Simulation summary

L12 TiZn3 (space group Pm-3m) was studied in r2SCAN, where its formation energy from the elements equals -0.2 eV atom⁻¹.
Within r²SCAN+rVV10, ScSbSe3 (space group R3m) is found to have a formation energy from the elements of -1.1 eV atom⁻¹.